We ran r²SCAN on Ag1 Sc1 Se2 (R3m) and found that its cell volume per atom is 24 Å3/atom.
We ran HSE on Ca2Rh3Ni (R-3m) and found that its density of states within about 0.2 eV of the Fermi energy is 0.569 states/eV per atom, its G$_{VRH}$ is 55.09 GPa, its Hill Young's modulus E$_H$ is 144.2 GPa, its C$_{11}$ is 211.9 GPa, its C$_{12}$ is 98.44 GPa and its C$_{13}$ is 77.41 GPa.
When Cu1 Mg1 Rh1 Zn1 (Pmmm) is calculated with r²SCAN+SOC, the ΔE$_f$ is -0.3 eV atom⁻¹.
When Hf1 Sn1 W1 (I4/mmm) is calculated with HSE, the density of states within about 0.2 eV of the Fermi energy is 0.285 states/eV per atom, the C$_{11}$ is 144.1 GPa, the C$_{12}$ is 146.8 GPa, the C$_{13}$ is 105.0 GPa, the C$_{33}$ is 309.5 GPa and the C$_{44}$ is 31.99 GPa.
When Al2 As2 In3 Sb3 (Imm2) is calculated with r²SCAN, the ΔE$_f$ is -0.3 eV atom⁻¹.
When MgGa2GeN4 (Pmm2) is calculated with TASK, the conduction-band effective mass is 0.23 m_e.
When Se3 Sn5 Te2 (C2/m) is calculated with PET-OMAD-S (machine-learned potential), the cell volume per atom is 28 Å3/atom.
We ran MACE-MPA-0 (machine-learned potential) on ZnP2 (P63/mmc) (on the lattice of HgP2) (remark: doubtful: it relaxed to a cell whose proportions differ from the given one's by over 8%) and found that its lowest q = 0 optical phonon frequency ν$_{opt}$ (minus sign if imaginary) is -88.86 cm^-1.